ordered Cd0.5Hg0.5S0.25Te0.75 [P3m1] by Stillinger-Weber (force field) → lowest optical phonon at the zone centre (negative if imaginary) 30.49 cm⁻¹
C18H14N2O2Te2 [P2_1/c] by HLE17 (remark: doubtful) → electron effective mass 4.54 m_e
MnTe2 [R-3m], -2.4% biaxial strain in the (0001) plane, other dimensions held by rMS-RPBEl → density of states within about 0.2 eV of the Fermi level 0.485 states/eV per atom, spin polarisation near the Fermi level 40.01 %, largest spin moment on one atom 3.266 μB [experiment: unstrained MnTe2 (cubic, Pa-3): ordered moment 5 μB (for Mn, 4.2 K)]
ZrNiGa [P6_3/mmc] by HSE06 hybrid DFT → density of states within about 0.2 eV of the Fermi level 0.682 states/eV per atom, shear modulus (Hill average) 53.32 GPa, Young's modulus (Hill average) 142.2 GPa, elastic constant C11 231.7 GPa, elastic constant C12 137.4 GPa, elastic constant C13 107.8 GPa
SbTl3 [Pm-3m] by DFT (PBEsol) → density 10.66 g/cm³, mean distance to the nearest neighbour 3.433 Å, lattice constant a 4.856 Å, mean distance from the Sb site to its 12 nearest neighbours 3.433 Å
Zr3In2 [R-3m], fixed Ti3In2 cell by r2SCAN-L → calculated band gap 0.00 eV
Hf3PtSe8 [P-3m1], biaxially strained by -4.5% in the (0001) plane, cell otherwise fixed by r2SCAN+D3(BJ) (remark: doubtful: the gap is so narrow that the bands may be crossed or inverted) → calculated band gap 0.08 eV
Co6ZnGe [P4/mmm], no spin by r2SCAN meta-GGA → volume 10.8 Å³/atom
ordered Cd0.375Mg0.625Se0.5Te0.5 [R3m] by r2SCAN meta-GGA → hole mass (harmonic mean over directions) 0.394 m_e
Fr3KBr4 [Cmmm], +1.5% [010] uniaxial strain by PET-MAD-S 1.6 (machine-learned potential) (remark: doubtful: it relaxed to a cell whose proportions differ from the given one's by over 8%) → volume 48.2 Å³/atom
Lu2ScAuO6 [P-1] by mBJ → calculated smallest direct gap 2.997 eV
monoclinic WO3 [P21/c], +3% shear strain between [010] and [001] by HISS → electron effective mass 0.43 m_e [experiment: unstrained WO3 (P21/c): electron mass 0.9 m_e (298 K, approximate value)]
CsRbPdC2 [P3m1] by HISS+SOC → calculated band gap 2.86 eV
Ca3Y2MoO9 [P-3m1] by DFT (PBEsol) → volume 14.4 Å³/atom
C4H15B11Br6Si [P-1] by rVV10 → formation energy -0.36 eV/atom
La2Mn17 [R-3m] by DFT (PBEsol) (remark: doubtful) → volume 12.9 Å³/atom
MnCr2O8 [P-3], two-up, one-down spin sequence by rev-vdW-DF2 → largest spin moment on one atom 2.485 μB, energy relative to the parallel start 1.857 meV per Mn atom
Zr2PdCu [P4/mmm] by r2SCAN meta-GGA → formation energy -0.36 eV/atom
Zn2HgSSe2 [Cmc2_1] by DFT (PBEsol) → volume 23.3 Å³/atom
WSn4S8Se2 [P3m1] by r2SCAN meta-GGA → density of states within about 0.4 eV of the Fermi level 0.143 states/eV per atom
Mg2Hg2S3Se [C2/m] by HLE17 → density of states within about 0.4 eV of the Fermi level 0.130 states/eV per atom
La3LuSc2O9 [P3m1], (0001) in-plane biaxial strain of -3% by DFT (PBEsol) → electron effective mass 1.74 m_e
tetragonal SrSnO3 [I4/mcm], -3.6% uniaxial strain along [110], other dimensions held by rigid-ion Morse (force field) → energy relative to the unstrained cell 15.89 meV/atom, uniaxial stress, positive in tension -11.14 GPa
VPtPdCu [F-43m] by DFT (PBEsol) → volume 13.5 Å³/atom
Ni2PdCuIn8 [P422] by vdW-DF2 → formation energy 0.00 eV/atom
NiPtSi4 [P2_12_12] by HSE06 hybrid DFT → calculated band gap 0.00 eV
YBO2Se [Cmc2_1], +2.4% [010] uniaxial strain by r2SCAN meta-GGA → electron effective mass 2.21 m_e
Pd3Co7 [C2/m] by EAM (force field) → volume 12.5 Å³/atom
CaCuSb [P6_3/mmc] by r2SCAN+rVV10 → density of states within about 0.2 eV of the Fermi level 0.126 states/eV per atom
α′-CoFe by HSE06 hybrid DFT → magnetic moment 2.47 μB/atom [experiment: saturation moment per atom 2.5 μB (0 K)]
ordered Sn0.125Si0.875 [I-42m], fixed GeSi7 cell by GLLB-SC → calculated band gap 0.63 eV
ordered HfZrMo0.75W0.25Ir [P-43m], (001) in-plane biaxial strain of +3% by r2SCAN meta-GGA → calculated band gap 0.00 eV